Simulation summary

Within HSE06-D3(BJ)//r2SCAN+rVV10, a neutral Pb atom on Si's site in hydrogen-covered Si(001) (2×1 reconstruction, lateral strain −3.0%) (2.22 nm² cell) (remark: r2SCAN+rVV10 missed its lab check) is found to have a segregation energy from the ninth atomic layer to the top atomic layer (negative if favourable) of -0.18 eV, a segregation energy from the ninth atomic layer to the second atomic layer (negative if favourable) of -0.20 eV, a segregation energy from the ninth atomic layer to the third atomic layer (between the dimer rows) (negative if favourable) of -0.24 eV, a segregation energy from the ninth atomic layer to the third atomic layer (under a dimer row) (negative if favourable) of 0.05 eV, a segregation energy from the ninth atomic layer to the fourth atomic layer (between the dimer rows) (negative if favourable) of -0.24 eV and a segregation energy from the ninth atomic layer to the fourth atomic layer (under a dimer row) (negative if favourable) of 0.20 eV. Within rev-vdW-DF2//r2SCAN+rVV10, a neutral Sb atom on Si's site in H-covered Si(001)-2×1, strained by −1.5% in its plane (2.29 nm² cell) (remark: r2SCAN+rVV10 missed its lab check; a state is metallic, and so sensitive to the k-mesh) is found to have a segregation energy from the ninth atomic layer to the top atomic layer (negative if favourable) of 0.30 eV, a segregation energy from the ninth atomic layer to the second atomic layer (negative if favourable) of -0.02 eV, a segregation energy from the ninth atomic layer to the third atomic layer (between the dimer rows) (negative if favourable) of -0.02 eV, a segregation energy from the ninth atomic layer to the third atomic layer (under a dimer row) (negative if favourable) of 0.07 eV, a segregation energy from the ninth atomic layer to the fourth atomic layer (between the dimer rows) (negative if favourable) of -0.07 eV and a segregation energy from the ninth atomic layer to the fourth atomic layer (under a dimer row) (negative if favourable) of 0.12 eV. A neutral Ga atom on Si's site in clean Si(001)-(2×1) (2.36 nm² cell) was studied in rev-vdW-DF2//r2SCAN+rVV10 (remark: r2SCAN+rVV10 missed its lab check; may include the trapping of the dopant's carrier), where its layer-9-to-top-layer segregation energy, negative values favour segregation equals -1.05 eV, its energy of the atom in the second layer relative to the ninth layer equals -0.47 eV, its segregation energy from the ninth to the third atomic layer (between the dimer rows), negative if favourable equals -0.31 eV, its segregation energy from the ninth to the third atomic layer (under a dimer row), negative if favourable equals -0.50 eV, its segregation energy from the ninth to the fourth atomic layer (between the dimer rows), negative if favourable equals -0.17 eV and its E$_{seg}$(9→6), negative = favourable equals 0.00 eV. A neutral Sn atom on Si's site in H-covered Si(001)-2×1, strained by +1.5% in its plane (2.44 nm² cell) was studied in rev-vdW-DF2//r2SCAN+rVV10 (remark: r2SCAN+rVV10 missed its lab check), where its segregation energy from the ninth atomic layer to the top atomic layer (negative if favourable) equals -0.10 eV, its segregation energy from the ninth atomic layer to the second atomic layer (negative if favourable) equals -0.19 eV, its segregation energy from the ninth atomic layer to the third atomic layer (between the dimer rows) (negative if favourable) equals -0.28 eV, its segregation energy from the ninth atomic layer to the third atomic layer (under a dimer row) (negative if favourable) equals 0.10 eV, its segregation energy from the ninth atomic layer to the fourth atomic layer (between the dimer rows) (negative if favourable) equals -0.20 eV and its segregation energy from the ninth atomic layer to the fourth atomic layer (under a dimer row) (negative if favourable) equals 0.16 eV. Within RPBE//r2SCAN+rVV10, a neutral Ge atom on Si's site in clean Si(001)-(2×1) under +3.0% biaxial strain (2.51 nm² cell) (remark: r2SCAN+rVV10 missed its lab check) is found to have a layer-9-to-top-layer segregation energy, negative values favour segregation of -0.40 eV, an energy of the atom in the second layer relative to the ninth layer of -0.05 eV, a segregation energy from the ninth to the third atomic layer (between the dimer rows), negative if favourable of -0.07 eV, a segregation energy from the ninth to the third atomic layer (under a dimer row), negative if favourable of 0.03 eV, a segregation energy from the ninth to the fourth atomic layer (between the dimer rows), negative if favourable of -0.05 eV and a segregation energy from layer 9 to layer 4 (beneath a dimer row), negative if favorable of 0.03 eV. Within ωB97M-V//r2SCAN+rVV10, a neutral C atom on Si's site in Si(001)-2x1:Br (2.36 nm² cell) (remark: r2SCAN+rVV10 missed its lab check) is found to have a layer-9-to-top-layer segregation energy, negative values favour segregation of 0.69 eV, an energy of the atom in the second layer relative to the ninth layer of -0.48 eV, a segregation energy from the ninth to the third atomic layer (between the dimer rows), negative if favourable of 0.48 eV, a segregation energy from the ninth to the third atomic layer (under a dimer row), negative if favourable of -0.46 eV, a segregation energy from the ninth to the fourth atomic layer (between the dimer rows), negative if favourable of 0.31 eV and a segregation energy from layer 9 to layer 4 (beneath a dimer row), negative if favorable of -0.43 eV. A neutral Al atom on Si's site in Si(001)-2x1:Cl (2.36 nm² cell) was studied in r2SCAN+rVV10 (remark: this method missed its lab check), where its layer-9-to-top-layer segregation energy, negative values favour segregation equals -0.76 eV, its energy of the atom in the second layer relative to the ninth layer equals 0.01 eV, its segregation energy from the ninth to the third atomic layer (between the dimer rows), negative if favourable equals -0.22 eV, its segregation energy from the ninth to the third atomic layer (under a dimer row), negative if favourable equals 0.11 eV, its segregation energy from the ninth to the fourth atomic layer (between the dimer rows), negative if favourable equals -0.14 eV and its segregation energy from layer 9 to layer 4 (beneath a dimer row), negative if favorable equals 0.10 eV. A neutral P atom on Ge's site in Ge(001)-2x1:H (1.28 nm² cell) was studied in rev-vdW-DF2//r2SCAN+rVV10 (remark: r2SCAN+rVV10 missed its lab check), where its layer-9-to-top-layer segregation energy, negative values favour segregation equals -0.21 eV, its energy of the atom in the second layer relative to the ninth layer equals -0.21 eV, its segregation energy from the ninth to the third atomic layer (between the dimer rows), negative if favourable equals 0.11 eV, its segregation energy from the ninth to the third atomic layer (under a dimer row), negative if favourable equals -0.26 eV, its segregation energy from the ninth to the fourth atomic layer (between the dimer rows), negative if favourable equals 0.03 eV and its segregation energy from layer 9 to layer 4 (beneath a dimer row), negative if favorable equals -0.16 eV. A neutral N atom on Si's site in clean Si(001)-(2×1) (2.36 nm² cell) was studied in RPBE//r2SCAN+rVV10 (remark: r2SCAN+rVV10 missed its lab check; includes a rearrangement of the surface), where its layer-9-to-top-layer segregation energy, negative values favour segregation equals -2.17 eV, its segregation energy from the ninth to the third atomic layer (between the dimer rows), negative if favourable equals 0.01 eV, its segregation energy from the ninth to the third atomic layer (under a dimer row), negative if favourable equals -1.35 eV, its segregation energy from the ninth to the fourth atomic layer (between the dimer rows), negative if favourable equals -0.02 eV, its segregation energy from layer 9 to layer 4 (beneath a dimer row), negative if favorable equals -1.48 eV and its E$_{seg}$(9→6), negative = favourable equals -0.02 eV. Within rev-vdW-DF2//r2SCAN+rVV10, a neutral P atom on Si's site in Si(001)-2x1:H (2.36 nm² cell) (remark: r2SCAN+rVV10 missed its lab check) is found to have a layer-9-to-top-layer segregation energy, negative values favour segregation of 0.22 eV, an energy of the atom in the second layer relative to the ninth layer of 0.00 eV, a segregation energy from the ninth to the third atomic layer (between the dimer rows), negative if favourable of 0.24 eV, a segregation energy from the ninth to the third atomic layer (under a dimer row), negative if favourable of -0.11 eV, a segregation energy from the ninth to the fourth atomic layer (between the dimer rows), negative if favourable of 0.15 eV and a segregation energy from layer 9 to layer 4 (beneath a dimer row), negative if favorable of -0.08 eV. A neutral B atom on Ge's site in clean Ge(001)-2×1 (1.28 nm² cell) was studied in RPBE//r2SCAN+rVV10 (remark: r2SCAN+rVV10 missed its lab check), where its layer-9-to-top-layer segregation energy, negative values favour segregation equals 0.49 eV, its segregation energy from the ninth to the third atomic layer (between the dimer rows), negative if favourable equals 0.24 eV, its segregation energy from the ninth to the third atomic layer (under a dimer row), negative if favourable equals 0.01 eV, its segregation energy from the ninth to the fourth atomic layer (between the dimer rows), negative if favourable equals 0.17 eV, its segregation energy from layer 9 to layer 4 (beneath a dimer row), negative if favorable equals -0.18 eV and its E$_{seg}$(9→6), negative = favourable equals -0.01 eV.